Q: What does HSE06 on r2SCAN geometries give for an O atom (bonded to 1 Ga and 3 Zn; 2.82 Å from the defect) at interstitial H (charge -1; as H on metal; nearest metals Zn at 1.6 Å, Zn at 1.7 Å, Zn at 2.5 Å, Zn at 3.0 Å and Ga at 3.0 Å) in amorphous Ga-Zn oxide (Ga:Zn = 1:5) (remark: such values missed their lab check; a learned potential made the glass; usually not the lowest form at this charge; includes a lasting rearrangement of the glass)?
A: The ¹⁷O quadrupolar coupling constant C_Q is 2.92 MHz.